{"formula": "the reaction Ru(cyclo[C(CH2CH2)CHCHCHCH])* → Ru* + cyclo[C(CH2CH2)CHCHCHCH]* on Ru(10-11)", "xc": "r2SCAN+rVV10//rev-vdW-DF2", "remark": "the same calculation in rev-vdW-DF2 missed its lab check; DFT didn't follow the whole path", "activation barrier from the adsorbed reactant [eV]": 1.47}
{"formula": "CCHCHC* → CCHCC* + H* on Rh(211)", "xc": "optB88-vdW//rev-vdW-DF2", "remark": "the same calculation in rev-vdW-DF2 missed its lab check", "activation barrier from the adsorbed reactant [eV]": 1.30}
{"formula": "the reaction N2H4* → NH2NH* + H* on Mo(110) precovered with 12.5 NH per nm²", "case": "1.12 nm² cell", "xc": "optB88-vdW//rev-vdW-DF2", "remark": "the same calculation in rev-vdW-DF2 missed its lab check on clean surfaces' barriers; the barrier may be too high, as the path starts above the reactants' lowest state", "activation barrier from the adsorbed reactant [eV]": 1.11, "reverse activation barrier from the separately adsorbed products [eV]": 1.58, "energy of the transition state less that on the clean surface, both relative to the gas [eV]": 1.42}
{"formula": "H transfer from adsorbed cyclo[CH2CH2CHCHCH] to the Ir(211) surface to form adsorbed cyclopentadiene", "xc": "rev-vdW-DF2", "remark": "this method missed its lab check", "activation barrier from the adsorbed reactant [eV]": 0.13}
{"formula": "the reaction SiCl2I* → SiCl2* + I* on Si/Ti-terminated C54-TiSi2(131) (axes a < b < c)", "xc": "RPBE//rev-vdW-DF2", "activation barrier from the adsorbed reactant [eV]": 0.47}
{"formula": "surface step SiI2OC(CH3)(CHC(CH3)(O))* → SiIOC(CH3)(CHC(CH3)(O))* + I* on the Si-terminated CoSi2(111) surface", "xc": "optB88-vdW//rev-vdW-DF2", "remark": "the same calculation in rev-vdW-DF2 missed its lab check", "activation barrier from the adsorbed reactant [eV]": 0.05}
{"formula": "the reaction CHCHCHCHC* → CCHCHCHC* + H* on Si-terminated hexagonal MoSi2(10-11)", "xc": "rev-vdW-DF2", "remark": "this method missed its lab check", "activation barrier from the adsorbed reactant [eV]": 1.86}
{"formula": "reaction Al(iPr-amd)(CH3)2* → Al(iPr-amd)(CH3)* + CH3* on Al/Ni-terminated NiAl(110)", "case": "iPr-amd: N,N'-diisopropylacetamidinate", "xc": "r2SCAN+rVV10//rev-vdW-DF2", "remark": "the same calculation in rev-vdW-DF2 missed its lab check; the top lies below the separated reactants or products", "activation barrier from the adsorbed reactant [eV]": -0.05, "energy of the transition state relative to the gas-phase reactant [eV]": -0.92}
{"formula": "the reaction CH2NH2* → CHNH2* + H* on Hf/N-terminated HfN(100)", "xc": "RPBE//rev-vdW-DF2", "remark": "the program warned about an electronic state", "activation barrier from the adsorbed reactant [eV]": 1.50}